Simulation summary

the reactant complex of the gas-phase oxidative addition RhCl(CO) + SiHCl3 → RhH(SiCl3)Cl(CO), triplet by PBE0-D3(BJ)//ωB97X-D3(BJ) (remark: not checked against measurements) -> ΔH_298 with respect to the isolated reactants -38.3 kJ/mol